Computed values

Calculations on monoclinic Na3Bi2NpTe6 (C2/m, monoclinic) with r²SCAN+rVV10 yield an average electron effective mass of 0.90 mₑ. With r²SCAN, we obtain for rhombohedral Nb3O (R-3c, rhombohedral) a reflectivity at 450 nm of 54 %, a reflectivity at 550 nm of 56 %, a reflectivity at 633 nm of 58 % and a reflectivity at 650 nm of 57 %. With r²SCAN, we obtain for tetragonal Ti2V2Ni (I4/mmm, tetragonal) an unscreened Drude ħω_p of 3.33 eV, a ħω of the lowest plasmon of 15.93 eV, a plasmonic quality factor −ε1/ε2 at 633 nm of 0.19, a solar absorptance at zero transmittance of 38 %, a luminous transmittance of a 10 nm thick film of 22 % and a mean imaginary part of the interband dielectric function from 800 to 2500 nm of 54. Calculations on CrV(P2O7)2 (P1) with r²SCAN+U yield a bulk elastic modulus of 72 GPa. With r²SCAN, we obtain for hexagonal Ti6AlSn (P-6m2, hexagonal) an atomic volume of 17.2 Å³ per atom. With r²SCAN, we obtain for Sc4P3Se (Cmmm) a 44 component of the elastic stiffness tensor in Voigt notation of 58.1 GPa, a 55 component of the elastic stiffness tensor in Voigt notation of 94.3 GPa and a 66 component of the elastic stiffness tensor in Voigt notation of 58.2 GPa. With r²SCAN, we obtain for Mg3AuAl3Ge2 (P-62m) a dNN(Al–Ge) of 2.58 Å, a dNN(Au–Al) of 2.64 Å and a dNN(Mg–Au) of 2.75 Å. With r²SCAN, we obtain for hexagonal La5CuPb3 (P63/mcm, hexagonal) a Fermi-level DOS projected onto La 5d orbitals (per eV per La atom) of 0.95, a Fermi-level DOS projected onto La 4f orbitals (per eV per La atom) of 0.073, a Fermi-level DOS projected onto Cu 3d orbitals (per eV per Cu atom) of 0.050, a Fermi-level DOS projected onto Pb 6s orbitals (per eV per Pb atom) of 0.012 and a Fermi-level DOS projected onto Pb 6p orbitals (per eV per Pb atom) of 0.15.